Crystal  System  Functional  Remark  U_eff (q = +1) [eV]  U_eff (q = 0) [eV]  U_eff (q = -1) [eV]
C vacancy near the SiO2/4H-SiC(11-20) interface  in 4H-SiC, d = 6.9 Å from interface 1, site CN = 4 (Si)  HISS  one site in one model; the same calculation in HSE06 missed its lab check  0.08  1.22  -0.18